{"formula": "wurtzite InBi", "case": "Sn at the Bi position, site fraction 1/18", "xc": "HSE06", "ΔE_sub [eV]": 0.5}
{"formula": "Pt2PdGe", "sg": "Fmmm", "case": "neutral antisite Ge on the Pd sublattice, 32-atom supercell", "xc": "HSE06", "N(E) within ~0.4 eV of E_F [states/eV per atom]": 0.302}